ordered W₀.₈Mo₀.₂S₁.₄Se₀.₆ [Cm, No. 8] | r²SCAN+D3(BJ) | hole mass (harmonic mean over directions): 0.730 m_e
PuOCl [P4/nmm], (100) surface, 7.9 Å film | PBEsol (remark: doubtful) | density of states within about 0.2 eV of the Fermi level: 1.943 states/eV per atom | spin polarisation near the Fermi level: 100 %
Ni2SbTe3 [P-3m1], Mn substituting for Ni (next to 6 Te), 1 in 12 | OFR2 (remark: doubtful: it includes the strain energy of another functional's geometry) | substitution energy: 0.2 eV
B2 VRu [Pm-3m], (110) surface, 4.2 Å film | r2SCAN | density of states within about 0.2 eV of the Fermi level: 0.983 states/eV per atom